Pt2AcSi2 in #129 by r2SCAN => cell volume per atom 19.2 Å3/atom
CdK2O2 in #139, neutral Cd vacancy (V_Cd) by r2SCAN => net moment change per monovacancy (ΔM_vac) 0.00 Bohr magnetons